Calculated properties

Ti4Ru (R-3m) was studied in DFT-LDA, where its formation energy equals -0.34 eV per atom.